DFT results

Crystal  Space group  Case  Functional  Result
ordered Ge₀.₇₅Si₀.₂₅  I4̄2d, tetragonal  -  DFT-r2SCAN  heat of formation 0.01 eV atom⁻¹
indium(III) antimonide  -  slab model of the (110) surface, roughly 8 Å in thickness, outermost Sb sites occupied by N  DFT-HSE06  computed VBM–CBM gap 0.00 eV